Simulation summary

When Heusler FeCo₂Sn is calculated with PBEsol+SOC, the mean density of states in a window of roughly ±0.2 eV centred on E_F is 1.186 states/eV per atom, the maximum spin magnetic moment on a single atom is 2.900 μB and the largest single-atom μ_orb (magnitude) is 0.081 μB.
We ran PBEsol on Nb3V in Cmcm and found that its mean density of states in a window of roughly ±0.2 eV centred on E_F is 1.477 states/eV per atom, its G_VRH is 24.40 GPa, its E_Hill is 70.08 GPa, its Poisson's ratio (Voigt–Reuss–Hill average) is 0.436, its polycrystalline P-wave velocity is 5.079 km s⁻¹ and its aggregate shear-wave velocity V_S is 1.711 km s⁻¹.
We ran BEEF-vdW on trigonal SrYAu₂Zn₂ in P3̄m1 and found that its mean density of states in a window of roughly ±0.2 eV centred on E_F is 0.692 states/eV per atom.
When monoclinic AlGa₃N₃Sb in Cm is calculated with optB88-vdW, the mean density of states in a window of roughly ±0.2 eV centred on E_F is 0.188 states/eV per atom.
We ran MS2 on PtNiCu2Al4 in Pmmm and found that its mean density of states in a window of roughly ±0.2 eV centred on E_F is 0.229 states/eV per atom.
When Ta2GaC MAX phase in P63/mmc (+1.2% uniaxial strain along [1-100]) is calculated with HSE06, the mean density of states in a window of roughly ±0.2 eV centred on E_F is 0.311 states/eV per atom, the energy relative to the unstrained structure is 2.021 meV/atom and the stress along the uniaxial loading direction (positive for tension) is 3.533 GPa.
We ran HSE06 on cubic Au₃Si in Pm3̄m and found that its mean density of states in a window of roughly ±0.2 eV centred on E_F is 0.306 states/eV per atom and its average Fermi velocity is 10.02 10⁵ m/s.
We ran r²SCAN+rVV10 on tetragonal Ni₃In in I4/mmm and found that its mean density of states in a window of roughly ±0.2 eV centred on E_F is 1.371 states/eV per atom, its average Fermi velocity is 1.881 10⁵ m/s, its ħω_p (directional average) is 4.359 eV, its ω_p (basal plane) is 3.922 eV, its bare c-axis plasma frequency ω_p,c is 5.122 eV and its ρ_0λ averaged over transport directions is 9.325 10⁻¹⁶ Ω m².